formula & system & functional & remark & germanium vacancy formation energy [eV] & self-interstitial formation energy in Ge [eV] \\
\hline
Ge self-diffusion along the Σ9 (221)[1-10] symmetric tilt grain boundary in diamond-cubic Ge & charge 0 & PBEsol & not checked against measurements & 2.36 & 2.10 \\